α-cristobalite SiO2(101) with 4.9 single silanols per nm², O atom (in C3MnO3; bonded to C; one of 3 alike) of the adsorbed product of the step O-H* + Mn(MeCp)(CO)3 → O-Mn(CO)3* + MeCpH, coverage 0.61 per nm²
functional: r²SCAN+rVV10
remark: the product may have lower forms
O-C bond distance: 1.15 angstrom
vertical distance above the highest heavy atom of the adsorbate-free surface: 1.2 angstrom

ZnInGaO₄ (zinc indium gallium oxide) in R3m, Co substitutional on Zn, ordered supercell, q = 0, 3 unpaired spins, defect density 1e20 cm⁻³
functional: HSE06 (partly with r²SCAN force constants) + T-matrix and Boltzmann transport
remark: the same calculation in r2SCAN missed its lab check; leaves out scattering by the defect's spin or reorientation; the real, disordered material conducts heat much less well
mean phonon scattering rate at 0.5 THz due solely to defect-induced IFC changes: 0.00019 ns⁻¹
mean phonon scattering rate at 1 THz due solely to defect-induced IFC changes: 0.0039 ns⁻¹
mean phonon scattering rate at 1.5 THz due solely to defect-induced IFC changes: 0.025 ns⁻¹
mean phonon scattering rate at 2 THz due solely to defect-induced IFC changes: 0.081 ns⁻¹
mean phonon scattering rate at 3 THz due solely to defect-induced IFC changes: 2.2 ns⁻¹
mean phonon scattering rate at 4 THz due solely to defect-induced IFC changes: 1.6 ns⁻¹

α-Al2O3 in R-3c, Pb on Al's site, charge 0, spin 1/2, about C3 symmetry, nucleus: Al with 6 O at 1.82 to 1.99 Å, 2.95 Å from the atom with the most spin, mean of 3 alike
functional: HSE06
remark: the isotropic part lacks core polarization
²⁷Al isotropic hyperfine coupling constant: -4.35 MHz
b(²⁷Al) = (A∥ − A_iso)/2: 0.35 MHz

Si/Ti-terminated TiSi(210) with one Ti atom 0.4 Å below the surface replaced by Rh, b < c < a setting
functional: rev-vdW-DF2
h_Rh above the clean-surface top atomic plane: -0.64 angstrom
off-site relaxation distance of rhodium: 0.22 angstrom
shortest Rh–Si distance: 2.31 angstrom
shortest Rh–Ti distance: 2.87 angstrom
Bader charge on Rh: -0.89 e
maximum host-atom displacement: 0.12 angstrom